Calculated properties

Calculations on an O-on-F substitution (O_F) in CuRhF6 in P-31c (2.78% O) with AM05 yield a theoretical energy gap between occupied and unoccupied states of 0.000 eV.
Calculations on an In-on-Pt substitution (In_Pt) (site 3 of 5) in Pt5S4Se5Te in P3m1 (1 in 15) with HSE06+D3(BJ) yield a theoretical energy gap between occupied and unoccupied states of 0.000 eV.